Calculated properties

aqueous conversion of [Zn(H2NSO3)(H2O)5]⁺ (octahedral, singlet, ligand bound by 1 amide N) to [Zn(H2NSO3)(H2O)4]⁺ (trigonal bipyramidal, singlet, ligand bound by 1 amide N), balanced by liquid water; ligand, in any protonation state: sulfamate by LC-ωPBE-D3(BJ)/SMD//B3LYP-D4 with no outer waters (remark: not checked against measurements) => standard Gibbs energy change at 25 °C 9.0 kJ/mol
the aqueous conversion of [Hg(C3H4N2)(H2O)5]²⁺ (distorted octahedral, singlet, ligand bound by 1 ring N, protonated at ring N) to [Hg(C3H4N2)(H2O)3]²⁺ (seesaw, singlet, ligand bound by 1 ring N, protonated at ring N), balanced by liquid water; ligand, in any protonation state: imidazole by ωB97M-V/SMD//B3LYP-D4 with no outer waters (remark: not checked against measurements) => standard Gibbs energy change at 25 °C -4.2 kJ/mol
the aqueous conversion of [Cu(C2O4)2(H2O)]²⁻ (square pyramidal, doublet, ligand bound by 4 carboxyl O) to [Cu(C2O4)2]²⁻ (square planar, doublet, ligand bound by 4 carboxyl O), balanced by liquid water; ligand, in any protonation state: oxalate by r2SCAN-D4/SMD//B3LYP-D4 with no outer waters (remark: not checked against measurements) => standard Gibbs energy change at 25 °C 0.2 kJ/mol
aqueous conversion of [Sn(NH3)(OH)(H2O)3]⁺ (roughly square pyramidal, singlet) to [Sn(NH3)(OH)(H2O)]⁺ (trigonal pyramidal, singlet), balanced with H2O(l) by ωB97M-V/SMD//B3LYP-D4 with no outer waters (remark: not checked against measurements) => standard Gibbs energy change at 25 °C -11.2 kJ/mol
aqueous conversion of [Sn(H2O)5]²⁺ (roughly square pyramidal, singlet) to [Sn(H2O)4]²⁺ (seesaw, singlet), balanced with H2O(l) by PBE0-D3(BJ)/SMD//B3LYP-D4 with no outer waters (remark: not checked against measurements) => standard Gibbs energy change at 25 °C 4.0 kJ/mol
aqueous conversion of [Al(H3SiO4)2(H2O)4]⁺ (octahedral, singlet, ligand bound by 2 O, protonated at O ×6) to [Al(H3SiO4)2(H2O)3]⁺ (trigonal bipyramidal, singlet, ligand bound by 2 O, protonated at O ×6), balanced by liquid water; ligand, in any protonation state: silicate by LC-ωPBE-D3(BJ)/SMD//B3LYP-D4 with no outer waters (remark: not checked against measurements) => standard Gibbs energy change at 25 °C 4.5 kJ/mol
the aqueous conversion of [Mn(SO4)(H2O)5] (octahedral, sextet, ligand bound by 1 sulfuryl O) to [Mn(SO4)(H2O)4] (trigonal bipyramidal, sextet, ligand bound by 1 sulfuryl O), balanced by liquid water; ligand, in any protonation state: sulfate by ωB97M-V/SMD//B3LYP-D4 with no outer waters (remark: not checked against measurements) => standard Gibbs energy change at 25 °C 17.5 kJ/mol
aqueous conversion of [Co(C3H4N2)(OH)(H2O)4]⁺ (octahedral, quartet, ligand bound by 1 ring N, protonated at ring N) to [Co(C3H4N2)(OH)(H2O)2]⁺ (tetrahedral, quartet, ligand bound by 1 ring N, protonated at ring N), balanced by liquid water; ligand, in any protonation state: imidazole by ωB97M-V/SMD//B3LYP-D4 with no outer waters (remark: not checked against measurements) => standard Gibbs energy change at 25 °C 1.9 kJ/mol
the aqueous conversion of [Zn(C2H7NO)(OH)(H2O)]⁺ (distorted tetrahedral, singlet, ligand bound by 1 alcohol OH and 1 amine N, protonated at coordinated alcohol O) to [Zn(C2H7NO)(OH)(H2O)3]⁺ (trigonal bipyramidal, singlet, ligand bound by 1 amine N, protonated at alcohol O), balanced by liquid water; ligand, in any protonation state: ethanolamine by LC-ωPBE-D3(BJ)/SMD//B3LYP-D4 with no outer waters (remark: not checked against measurements) => standard Gibbs energy change at 25 °C 21.7 kJ/mol
the aqueous conversion of [Zn(C7H5O2)(H2O)5]⁺ (octahedral, singlet, ligand bound by 1 carboxyl O) to [Zn(C7H5O2)(H2O)3]⁺ (trigonal bipyramidal, singlet, ligand bound by 2 carboxyl O), balanced by liquid water; ligand, in any protonation state: benzoate by ωB97M-V/SMD//B3LYP-D4 with no outer waters (remark: not checked against measurements) => standard Gibbs energy change at 25 °C 5.2 kJ/mol
the aqueous conversion of [Hg(C3H4N2)(OH)(H2O)]⁺ (T-shaped, singlet, ligand bound by 1 ring N, protonated at ring N) to [Hg(C3H4N2)(OH)]⁺ (linear, singlet, ligand bound by 1 ring N, protonated at ring N), balanced by liquid water; ligand, in any protonation state: imidazole by LC-ωPBE-D3(BJ)/SMD//B3LYP-D4 with no outer waters (remark: not checked against measurements) => standard Gibbs energy change at 25 °C -6.3 kJ/mol
the aqueous conversion of [TiO(C3H4O4)(H2O)4]²⁺ (octahedral, singlet, ligand bound by 1 carboxyl O, protonated at carboxyl O ×2) to [TiO(C3H4O4)(H2O)5]²⁺ (pentagonal bipyramidal, singlet, ligand bound by 1 carboxyl O, protonated at carboxyl O ×2), balanced by liquid water; ligand, in any protonation state: malonate by ωB97M-V/SMD//B3LYP-D4 with 12 explicit outer waters and a learned potential's vibrations (remark: not checked against measurements; unsure by about 10 kJ/mol) => standard Gibbs energy change at 25 °C 30.0 kJ/mol
aqueous conversion of [Y(SO4)(H2O)7]⁺ (square antiprismatic, singlet, ligand bound by 1 sulfuryl O) to [Y(SO4)(H2O)8]⁺ (tricapped trigonal prismatic, singlet, ligand bound by 1 sulfuryl O), balanced by liquid water; ligand, in any protonation state: sulfate by LC-ωPBE-D3(BJ)/SMD//B3LYP-D4 with no outer waters (remark: not checked against measurements) => standard Gibbs energy change at 25 °C 19.1 kJ/mol
aqueous conversion of [Y(HO2)3(H2O)3] (roughly capped square antiprismatic, singlet, ligand bound by 3 O and 3 OH, protonated at coordinated O ×3) to [Y(HO2)3(H2O)2] (dodecahedral, singlet, ligand bound by 3 O and 3 OH, protonated at coordinated O ×3), balanced by liquid water; ligand, in any protonation state: peroxide by PBE0-D3(BJ)/SMD//B3LYP-D4 with no outer waters (remark: not checked against measurements) => standard Gibbs energy change at 25 °C 2.2 kJ/mol
aqueous conversion of [Zr(C4H3O6)(OH)(H2O)3] (pentagonal bipyramidal, singlet, ligand bound by 1 alcohol O and 2 carboxyl O, protonated at alcohol O) to [Zr(C4H4O6)(OH)2(H2O)] (octahedral, singlet, ligand bound by 1 alcohol OH and 2 carboxyl O, protonated at alcohol O and coordinated alcohol O), balanced by liquid water; ligand, in any protonation state: L-tartrate by ωB97M-V/SMD//B3LYP-D4 with no outer waters (remark: not checked against measurements) => standard Gibbs energy change at 25 °C 6.7 kJ/mol
aqueous conversion of [Cd(H2O2)(OH)2(H2O)3] (octahedral, singlet, ligand bound by 1 OH, protonated at O and coordinated O) to [Cd(HO2)(OH)(H2O)3] (square pyramidal, singlet, ligand bound by 1 O, protonated at O), balanced by liquid water; ligand, in any protonation state: peroxide by ωB97M-V/SMD//B3LYP-D4 with 12 explicit outer waters and a learned potential's vibrations (remark: not checked against measurements; unsure by about 10 kJ/mol; a species often fell apart among outer waters) => standard Gibbs energy change at 25 °C 14.0 kJ/mol
aqueous conversion of [ReO3(H3SiO4)(H2O)2] (distorted octahedral, singlet, ligand bound by 1 O, protonated at O ×3) to [ReO3(H3SiO4)] (tetrahedral, singlet, ligand bound by 1 O, protonated at O ×3), balanced by liquid water; ligand, in any protonation state: silicate by LC-ωPBE-D3(BJ)/SMD//B3LYP-D4 with no outer waters (remark: not checked against measurements) => standard Gibbs energy change at 25 °C -29.6 kJ/mol
aqueous conversion of [Ga(C2H7NO)(H2O)4]³⁺ (octahedral, singlet, ligand bound by 1 alcohol OH and 1 amine N, protonated at coordinated alcohol O) to [Ga(C2H8NO)(OH)(H2O)4]³⁺ (octahedral, singlet, ligand bound by 1 alcohol OH, protonated at amine N and coordinated alcohol O), balanced by liquid water; ligand, in any protonation state: ethanolamine by PBE0-D3(BJ)/SMD//B3LYP-D4 with no outer waters (remark: not checked against measurements) => standard Gibbs energy change at 25 °C 4.0 kJ/mol
the aqueous conversion of [Ce(NH3)(OH)(H2O)6]²⁺ (distorted square antiprismatic, doublet) to [Ce(NH3)(OH)(H2O)5]²⁺ (pentagonal bipyramidal, doublet), balanced by liquid water by ωB97M-V/SMD//B3LYP-D4 with no outer waters (remark: not checked against measurements) => standard Gibbs energy change at 25 °C 3.0 kJ/mol
aqueous conversion of [Cd(NH2OH)2(H2O)5]²⁺ (distorted pentagonal bipyramidal, singlet, ligand bound by 1 O on N and 1 amine N, protonated at O on N and amine N) to [Cd(NH2OH)2(H2O)3]²⁺ (trigonal bipyramidal, singlet, ligand bound by 2 amine N, protonated at O on N ×2), balanced by liquid water; ligand, in any protonation state: hydroxylamine by r2SCAN-D4/SMD//B3LYP-D4 with no outer waters (remark: not checked against measurements) => standard Gibbs energy change at 25 °C 12.3 kJ/mol
aqueous reaction taking the octahedral singlet complex [GaF3(H2O)3] to the trigonal bipyramidal singlet complex [GaF3(H2O)2], balanced with H2O(l) by PBE0-D3(BJ)/SMD//B3LYP-D4 with no outer waters (remark: not checked against measurements) => standard Gibbs energy change at 25 °C 2.8 kJ/mol
aqueous conversion of [TiCl(OH)3(H2O)2] (distorted octahedral, singlet) to [TiCl(OH)3] (tetrahedral, singlet), balanced with H2O(l) by LC-ωPBE-D3(BJ)/SMD//B3LYP-D4 with no outer waters (remark: not checked against measurements) => standard Gibbs energy change at 25 °C -8.2 kJ/mol
aqueous conversion of [Cu(C2H3O2)(OH)(H2O)3] (square pyramidal, doublet, ligand bound by 1 carboxyl O) to [Cu(C2H3O2)(OH)(H2O)2] (square pyramidal, doublet, ligand bound by 2 carboxyl O), balanced by liquid water; ligand, in any protonation state: acetate by r2SCAN-D4/SMD//B3LYP-D4 with no outer waters (remark: not checked against measurements) => standard Gibbs energy change at 25 °C 3.4 kJ/mol
aqueous conversion of [Fe(NH2OH)2(H2O)4]³⁺ (octahedral, sextet, ligand bound by 2 O on N, protonated at amine N ×2) to [Fe(NH2OH)2(H2O)5]³⁺ (capped octahedral, sextet, ligand bound by 2 O on N, protonated at amine N ×2), balanced by liquid water; ligand, in any protonation state: hydroxylamine by ωB97M-V/SMD//B3LYP-D4 with no outer waters (remark: not checked against measurements) => standard Gibbs energy change at 25 °C 36.0 kJ/mol
the aqueous conversion of [Cu(C2O4)(OH)(H2O)2]⁻ (square pyramidal, doublet, ligand bound by 2 carboxyl O) to [Cu(C2O4)(OH)(H2O)]⁻ (square planar, doublet, ligand bound by 2 carboxyl O), balanced by liquid water; ligand, in any protonation state: oxalate by r2SCAN-D4/SMD//B3LYP-D4 with no outer waters (remark: not checked against measurements) => standard Gibbs energy change at 25 °C -6.3 kJ/mol
the aqueous conversion of [Fe(C6H6O7)(H2O)4]⁺ (octahedral, sextet, ligand bound by 1 alcohol O and 1 carboxyl O, protonated at carboxyl O ×2) to [Fe(C6H7O7)(OH)(H2O)4]⁺ (octahedral, sextet, ligand bound by 1 carboxyl O, protonated at alcohol O and carboxyl O ×2), balanced by liquid water; ligand, in any protonation state: citrate by LC-ωPBE-D3(BJ)/SMD//B3LYP-D4 with no outer waters (remark: not checked against measurements) => standard Gibbs energy change at 25 °C 24.7 kJ/mol
aqueous conversion of [Ce(HO2)(H2O)6]²⁺ (distorted square antiprismatic, doublet, ligand bound by 1 O and 1 OH, protonated at coordinated O) to [Ce(HO2)(H2O)7]²⁺ (capped square antiprismatic, doublet, ligand bound by 1 O and 1 OH, protonated at coordinated O), balanced by liquid water; ligand, in any protonation state: peroxide by PBE0-D3(BJ)/SMD//B3LYP-D4 with no outer waters (remark: not checked against measurements) => standard Gibbs energy change at 25 °C 2.2 kJ/mol
the aqueous conversion of [Co(C2H8N2)(H2O)4]³⁺ (octahedral, singlet, ligand bound by 2 amine N) to [Co(C2H9N2)(OH)(H2O)4]³⁺ (octahedral, singlet, ligand bound by 1 amine N, protonated at amine N), balanced by liquid water; ligand, in any protonation state: ethylenediamine by LC-ωPBE-D3(BJ)/SMD//B3LYP-D4 with no outer waters (remark: not checked against measurements) => standard Gibbs energy change at 25 °C 44.7 kJ/mol
aqueous conversion of [MoO3(C6H4O2)]²⁻ (square pyramidal, singlet, ligand bound by 2 phenolic O) to [MoO3(C6H4O2)(H2O)]²⁻ (octahedral, singlet, ligand bound by 2 phenolic O), balanced by liquid water; ligand, in any protonation state: catecholate by ωB97M-V/SMD//B3LYP-D4 with 12 explicit outer waters and a learned potential's vibrations (remark: not checked against measurements; unsure by about 10 kJ/mol) => standard Gibbs energy change at 25 °C 5.0 kJ/mol
aqueous conversion of [Cu(C4H2O4)(H2O)3] (square pyramidal, doublet, ligand bound by 2 carboxyl O) to [Cu(C4H2O4)(H2O)5] (octahedral, doublet, ligand bound by 1 carboxyl O), balanced by liquid water; ligand, in any protonation state: maleate by PBE0-D3(BJ)/SMD//B3LYP-D4 with no outer waters (remark: not checked against measurements) => standard Gibbs energy change at 25 °C 20.0 kJ/mol
aqueous conversion of [Sb(H3SiO4)(OH)2(H2O)] (seesaw, singlet, ligand bound by 1 O, protonated at O ×3) to [Sb(H3SiO4)(OH)2] (trigonal pyramidal, singlet, ligand bound by 1 O, protonated at O ×3), balanced by liquid water; ligand, in any protonation state: silicate by r2SCAN-D4/SMD//B3LYP-D4 with no outer waters (remark: not checked against measurements) => standard Gibbs energy change at 25 °C -8.3 kJ/mol
the aqueous conversion of [Fe(C3H4N2)(OH)(H2O)4]⁺ (octahedral, quintet, ligand bound by 1 ring N, protonated at ring N) to [Fe(C3H4N2)(OH)(H2O)3]⁺ (trigonal bipyramidal, quintet, ligand bound by 1 ring N, protonated at ring N), balanced by liquid water; ligand, in any protonation state: pyrazole by ωB97M-V/SMD//B3LYP-D4 with no outer waters (remark: not checked against measurements) => standard Gibbs energy change at 25 °C 5.3 kJ/mol